NbCo₆Mo intermetallic in P4/mmm; mBEEF; net magnetization 0.67 Bohr magnetons per atom
W₂Co₃Al intermetallic in P4/mmm; HSE06; electronic density of states near the Fermi level (within about 0.2 eV) 0.210 states/eV per atom